Simulation summary

When ordered Cd0.5Zn0.5Se in #160 is calculated with r2SCAN+rVV10 and r2SCAN, the effective longitudinal optical phonon frequency is 28 meV.
When BaCa2SbAs in #99 is calculated with r2SCAN+rVV10 and r2SCAN, the effective longitudinal optical phonon frequency is 17 meV.
We ran r2SCAN+rVV10 and r2SCAN on Bi2MgTe4 in R-3m and found that its effective longitudinal optical phonon frequency is 17 meV.
We ran r2SCAN+rVV10 and r2SCAN on CdS in R3m and found that its effective longitudinal optical phonon frequency is 37 meV.
We ran r²SCAN on Ag5(PO4)Se in P4/nmm and found that its effective longitudinal optical phonon frequency is 24 meV.
We ran r²SCAN on Li4Sr3Ge2N6 in #12 and found that its effective longitudinal optical phonon frequency is 48 meV.
We ran r²SCAN on AgScSnS4 in #74 and found that its effective longitudinal optical phonon frequency is 37 meV.
When MgCdSi2As4 in #82 is calculated with r²SCAN, the effective longitudinal optical phonon frequency is 34 meV.
When ZnInAlSe4 in #82 is calculated with r2SCAN+rVV10 and r2SCAN, the effective longitudinal optical phonon frequency is 30 meV.
When Ba2LaTaO6 in #12 is calculated with r²SCAN, the effective longitudinal optical phonon frequency is 63 meV.
We ran r²SCAN on BiTiSbO6 in #149 and found that its effective longitudinal optical phonon frequency is 52 meV.
When ordered ZnTe0.5S0.5 in #115 is calculated with r²SCAN, the effective longitudinal optical phonon frequency is 34 meV.
We ran r²SCAN on Cu3VSeS3 in #160 and found that its effective longitudinal optical phonon frequency is 41 meV.
When CuSc5Se8 in #216 is calculated with r²SCAN, the effective longitudinal optical phonon frequency is 34 meV.
When ordered ZnTe0.8S0.2 in #44 is calculated with r2SCAN+rVV10 and r2SCAN, the effective longitudinal optical phonon frequency is 29 meV.
We ran r²SCAN on Ag2InBS4 in #82 and found that its effective longitudinal optical phonon frequency is 34 meV.
When ScPSe2S2 in #2 is calculated with r2SCAN+rVV10 and r2SCAN, the effective longitudinal optical phonon frequency is 35 meV.
When Ag2GeS3 in #36 is calculated with r²SCAN, the effective longitudinal optical phonon frequency is 29 meV.
When ordered AlSb0.5As0.5 in #115 is calculated with r2SCAN+rVV10 and r2SCAN, the effective longitudinal optical phonon frequency is 45 meV.
We ran r²SCAN on BeCN2 in #122 and found that its effective longitudinal optical phonon frequency is 112 meV.
When SrS2 in #140 is calculated with r²SCAN, the effective longitudinal optical phonon frequency is 28 meV.
When BiNbO4 in #88 is calculated with r²SCAN, the effective longitudinal optical phonon frequency is 56 meV.
When ordered Cd0.8Zn0.2Te in #160 is calculated with r2SCAN+rVV10 and r2SCAN, the effective longitudinal optical phonon frequency is 21 meV.
We ran r2SCAN+rVV10 and r2SCAN on Ba3GeS5 in #62 and found that its effective longitudinal optical phonon frequency is 27 meV.